Simulation summary

With PBE, we obtain for AlBN2 [Cm] (remark: doubtful: it includes the strain energy of another functional's geometry) a formation energy referenced to the P63mc phases of BN and AlN of 338.7 meV atom⁻¹.